DFT results

Calculations on SnPb2SSeTe (Amm2, no. 38) with DFT-HSE06 yield a mass per unit volume of 7.126 g/cm^3, a mean distance to the closest neighbouring atom of 2.890 Å, a lattice parameter a of 6.183 Å, a lattice constant b of 6.181 Å, a unit-cell parameter c of 18.83 Å and an average distance from Pb to its 6 nearest neighbors of 3.127 Å.
Calculations on the potassium calcium magnesium telluride K2CaMg2Te4 (C2/m, no. 12) with DFT-PBEsol yield a lowest zone-center optical phonon frequency (negative if imaginary) of 46.68 cm-1, a direction-averaged optical dielectric constant of 5.315 and a direction-averaged n(0) of 2.305.
Calculations on the cadmium mercury zinc selenide Cd2Hg2ZnSe5 (Cm, no. 8) ((001) in-plane biaxial strain of +1.5%) with SG4 yield a strain-induced change in total energy of 2.025 meV/atom and a direction-averaged in-plane stress σ_ip (positive for tension) of 0.844 GPa.
Calculations on germanium disulfide (I-42d, no. 122) ((110) in-plane biaxial strain of -1.2%) with DFT-r2SCAN (remark: without LO-TO splitting) yield a highest-frequency Γ mode without LO–TO splitting of 408 cm-1.